First-principles data

According to the RPA on a reaction (on r2SCAN's orbitals, with some energies from r2SCAN), ilmenite-type calcium tin oxide (remark: from its rivals) has a mean discharge potential against lithium with a lower cut-off of 1.5 V from the random-phase approximation (RPA) of 1.78 V.
According to the RPA on a reaction (on r2SCAN's orbitals), chromium trifluoride (R-3c, rhombohedral) has a mean discharge potential against lithium with a lower cut-off of 1.5 V from the random-phase approximation (RPA) of 2.47 V.
At the the RPA on a reaction (on r2SCAN's orbitals) level, calcite-type ferric borate (R-3c, rhombohedral) shows a mean discharge potential against lithium with a lower cut-off of 1.5 V from the random-phase approximation (RPA) of 2.18 V.